DFT results

* WYO4 (space group Cmmm, no. 65), (010) surface plane, terminated by O over YWO2: r2SCAN+U outer atoms move out from slab middle (O) 0.02 Å